DFT-r2SCAN predicts that an O atom (bonded to 3 In; 3.74 Å from the defect) at an O vacancy holding one H (charge -1; as H on metal; the missing O was bonded to 2 In and 1 Ga; nearest metals Zn at 1.5 Å, In at 1.9 Å, Zn at 2.1 Å, Zn at 2.6 Å and Ga at 3.0 Å) in amorphous InGaZnO4 (cooled at 270 K/ps) (remark: not checked against measurements; a learned potential made the glass; metals trap two of the electrons, and in HSE06 such forms are almost never as stable as charge +1; includes a lasting rearrangement of the glass; without the cell's charged background, about 0.2 eV higher per unit of positive charge; with the core hole its sign may differ) has an O 1s XPS binding energy shift (initial-state approximation) referenced to the mean of all O sites in the defect-free film of -0.41 eV and an initial-state O 1s core-level binding energy shift relative to the same atom in the defect-free structure of 0.06 eV.